Computed values

formula  method  remark  result
Pd(001)–MgGa2O4(001) interface  r²SCAN+rVV10  this method failed a lab check: a work of adhesion's change between two substrates  ideal work of separation 1.14 J/m2; work of adhesion (capped at twice the metal surface energy) 1.14 J/m2; Young's contact angle 117 °
two-layer VAgP2Se6  r²SCAN+rVV10  this method failed a lab check: work of separation  W_sep 0.262 J/m2
monoclinic MgGeO3(11-1)/rhombohedral YOF(0001) junction  r²SCAN+rVV10  -  ideal work of separation 0.92 J/m2; d_min (film–substrate) 1.99 Å; dipole-induced potential shift at the interface 0.20 eV
NiAl(110) on Sc-ended ScB2(11−21) (aluminium diboride structure)  r²SCAN+rVV10  -  ideal work of separation 2.14 J/m2; work of adhesion (capped at twice the metal surface energy) 2.14 J/m2; Young's contact angle 86 °; interfacial separation 1.70 Å
trigonal Ta2C(0001)/C11b TaNi2(001) junction  r²SCAN+rVV10  -  ideal work of separation 5.38 J/m2; d_min (film–substrate) 2.35 Å; work function of Ta2C minus that of TaNi2 -0.18 eV
F-43m TbNiSb(110) on I41/amd HfSiO4(101)  r²SCAN+rVV10  -  ideal work of separation 1.57 J/m2; d_min (film–substrate) 2.36 Å; dipole-induced potential shift at the interface 1.07 eV
Cmc21 Si2N2O(110) on I41/amd TiO2(101)  r²SCAN+rVV10  -  ideal work of separation 1.53 J/m2; d_min (film–substrate) 1.68 Å; dipole-induced potential shift at the interface 0.98 eV
hexagonal Ru(10-10)/hexagonal MnBi(10-11) junction  r²SCAN+rVV10  -  ideal work of separation 3.34 J/m2; d_min (film–substrate) 2.33 Å; work function of Ru minus that of MnBi 1.21 eV
Pm-3m TiIr3(100) on I4/m Ba2CaWO6(110)  r²SCAN+rVV10  this method failed a lab check: work of separation  ideal work of separation 1.99 J/m2
cubic LaMg(110)/trigonal ZrTe2(0001) junction  r²SCAN+rVV10  -  ideal work of separation 1.46 J/m2; d_min (film–substrate) 2.87 Å; work function of LaMg minus that of ZrTe2 -1.64 eV
tetragonal FeNi(101)/orthorhombic GeS(100) junction  r²SCAN+rVV10  this method failed a lab check: work of separation  ideal work of separation 1.44 J/m2
Cd(0001)–Pb-terminated PbTiO3(100) interface  r²SCAN+rVV10  this method failed a lab check: a work of adhesion's change between two substrates  ideal work of separation 0.55 J/m2; work of adhesion (capped at twice the metal surface energy) 0.55 J/m2; Young's contact angle 79 °
hexagonal CdSe(10-10)/cubic ZrO2(111) junction  r²SCAN+rVV10  -  ideal work of separation 0.44 J/m2; d_min (film–substrate) 2.25 Å; dipole-induced potential shift at the interface 0.71 eV
trigonal SiTe2(0001)/cubic ScN(100) junction  r²SCAN+rVV10  this method failed a lab check: work of separation  ideal work of separation 0.55 J/m2
Fm-3m CaF2(110) on P-4m2 Si3Ge(112) [diamond structure (110)]  r²SCAN+rVV10  -  ideal work of separation 0.88 J/m2; d_min (film–substrate) 1.78 Å; dipole-induced potential shift at the interface -3.29 eV
tetragonal Ca4Sb2O(001)/monoclinic Y2MoO6(100) junction  r²SCAN+rVV10  -  ideal work of separation 1.01 J/m2; d_min (film–substrate) 2.23 Å; dipole-induced potential shift at the interface -0.18 eV
trigonal SrMg2N2(0001)/tetragonal AgAlSe2(103) junction  r²SCAN+rVV10  -  ideal work of separation 0.67 J/m2; d_min (film–substrate) 1.81 Å; dipole-induced potential shift at the interface -1.88 eV
P63/mmc MoSe2(0001) on F-43m BeTe(110)  r²SCAN+rVV10  -  ideal work of separation 0.22 J/m2; d_min (film–substrate) 3.66 Å; dipole-induced potential shift at the interface 0.12 eV
trigonal GeO2(10-11)/monoclinic ScNbO4(010) junction  r²SCAN+rVV10  -  ideal work of separation 0.87 J/m2; d_min (film–substrate) 1.86 Å; dipole-induced potential shift at the interface 1.03 eV
tetragonal ZnGeAs2(110)/cubic AlP(110) junction  r²SCAN+rVV10  -  work of separation W_sep 1.92 J/m2; closest approach of atoms across the junction 2.32 Å; dipole-induced energy shift at the interface 0.05 eV
Zr(0001)–SnO(001) interface  r²SCAN+rVV10  this method failed its lab check  ideal work of separation 1.51 J/m2; work of adhesion (capped at twice the metal surface energy) 1.51 J/m2; Young's contact angle 103 °
rhombohedral SrCN2(01-12)/palmierite-type Ba3P2O8(0001) junction  r²SCAN+rVV10  -  ideal work of separation 0.47 J/m2; d_min (film–substrate) 2.72 Å; dipole-induced potential shift at the interface 1.31 eV
Bi(0001) on CeO2(110) (fluorite structure)  r²SCAN+rVV10  this method failed a lab check: a work of adhesion's change between two substrates  ideal work of separation 0.45 J/m2; work of adhesion (capped at twice the metal surface energy) 0.45 J/m2; Young's contact angle 64 °
B1 MgO(100)/hexagonal CuAlO2(10-10) junction  r²SCAN+rVV10  -  ideal work of separation 0.75 J/m2; d_min (film–substrate) 2.19 Å; dipole-induced potential shift at the interface -0.20 eV